Computed values

DFT (r2SCAN) run on CaScPt2Ga2 in P-3m1, No. 164 finished: lattice constant a = 4.371 Å, lattice constant c = 7.011 Å, density = 8.797 g/cm³, mean distance to the nearest neighbour = 2.706 Å, shortest distance between two atoms = 2.524 Å
DFT (r2SCAN) run on Nb3B2 in P4/mbm, No. 127, point defect Pb_{Nb} (12-fold site), 8.33% Pb doping finished: lattice constant a = 6.245 Å, lattice constant c = 3.324 Å, mean distance from the doped site to its 12 nearest neighbours = 2.812 Å, change in volume per atom = 2.119 %